First-principles data

The (001) surface of VPtB (Cmcm) (10.2 Å film) was studied in SOGGA (remark: doubtful: it includes the strain energy of another functional's geometry), where its surface energy per unit area equals 3.34 J/m². Within HSE06 hybrid DFT, a sheet of MnTa2F12 (P-1) (1 layer) is found to have a theoretical band gap of 5.49 eV.